Computed values

With HSE12s, we obtain for a sheet of NbGeTe4 (space group Cmc21) (2 layers) a near-Fermi-level density of states (DOS, window half-width ≈ 0.2 eV) of 0.314 states/eV per atom.

Calculations on the (10-10) facet of Ca2RhAl3 (space group P63/mmc, #194) (film thickness 9.6 Å) with HSE06 yield a near-Fermi-level density of states (DOS, window half-width ≈ 0.2 eV) of 0.414 states/eV per atom.

Calculations on the (10-10) facet of Ta2Co3Si (space group P63/mmc, #194) (film thickness 12.5 Å) with HSE06 yield a near-Fermi-level density of states (DOS, window half-width ≈ 0.2 eV) of 0.640 states/eV per atom.

With mBEEF, we obtain for Ba2Ca3Ag2 (space group C2/m, #12) a near-Fermi-level density of states (DOS, window half-width ≈ 0.2 eV) of 0.867 states/eV per atom.